We ran r²SCAN+rVV10 on a Cl atom (in Cl3MoO; bonded to Mo, and to Ir of the surface) of reacted MoOCl4 (split into Cl3MoO (on Ir and O) and Cl (on Ir)) on 0.25 ML O(fcc)/Ir(111)-(2×2) (adsorbed at a surface density of 0.98 × 10¹⁴ per cm²) (remark: other products may be lower) and found that its Cl-Mo bond distance is 2.55 Å, its length of the Cl-Ir bond to the substrate is 2.39 Å and its vertical distance above the highest heavy atom of the adsorbate-free surface is 1.2 Å. We ran r²SCAN+rVV10 on a Cl atom (in Cl3Mo; bonded to Mo, and to Si of the surface; one of 2 alike) of reacted MoCl5 (split into Cl3Mo (on Si) and 2 × Cl (on Si)) on clean Si(100)-p(2×2) with buckled dimers (adsorbed at a surface density of 0.85 × 10¹⁴ per cm²) (remark: other products may be lower) and found that its Cl-Mo bond distance is 2.51 Å, its length of the Cl-Si bond to the substrate is 2.25 Å and its vertical distance above the highest heavy atom of the adsorbate-free surface is 1.5 Å.